Computed values

## bare Mo(110), surface Mo atom (bonded to 10 Mo, and to Si of the adsorbate; 0.1 Å above the adsorbate-free surface's top heavy atom) beside the adsorbed product of the step SiH2Cl2 → SiH2Cl* + Cl*, coverage 0.89 per nm²
r2SCAN on r2SCAN+rVV10 geometries results
remark: the product may have lower forms
Bader charge of Mo (ground state): 0.08 e
Bader charge of Mo (with the core hole, counting its charge): -0.39 e